Simulation summary

orthorhombic CsRbCaMgSb2 (Pmm2), 1 + 1 superlattice / r2SCAN / electron effective mass: 0.20 m_e
monoclinic indium gallium aluminum antimonide (In2GaAlSb4) (Cm) / r2SCAN (remark: doubtful: the gap is so narrow that the bands may be inverted) / electron effective mass: 0.03 m_e
monoclinic potassium zirconium titanium oxide (K2ZrTiO6) (P2/m), 2 + 2 superlattice / rMS-RPBEl / electron effective mass: 1.64 m_e
monoclinic Ir2Sn2SeS (Pc), 2 + 2 superlattice / r²SCAN+SOC / electron effective mass: 1.64 m_e